## sodium lanthanum titanate (space group #155)
r2SCAN+rVV10 results
net moment: 0.00 μB/atom

## CoNaS<sub>2</sub> (space group #164)
r2SCAN results
volume: 16.1 Å³/atom

## Th2ZnAl3 (space group P6/mmm)
r2SCAN results
volume: 23.2 Å³/atom

## lithium metasilicate (space group #36), ion: Li, by: vacancy, directions: 1
r2SCAN (on a learned potential's structures, which DFT didn't relax again where its forces were small, with any size correction from that potential's own relaxations) results
migration barrier for Li by vacancies along the easiest path: 0.19 eV